DFT results

According to DD-PBE0 on HSE06 geometries, Zn incorporated on the Ga sublattice adjacent to Zn incorporated on the Ga sublattice in wurtzite gallium(III) nitride in P6_3mc (charge 0, spin 1, about Cs symmetry, nucleus: Ga with 4 N at 1.93 to 1.95 Å, 1.93 Å from the atom with the most spin) (remark: probably depends on the cell's size; the isotropic part lacks core polarization) has an isotropic hf interaction constant a of ⁶⁹Ga of -50.5 MHz and a ⁶⁹Ga anisotropic hyperfine parameter b (A∥ = a + 2b) of -0.54 MHz.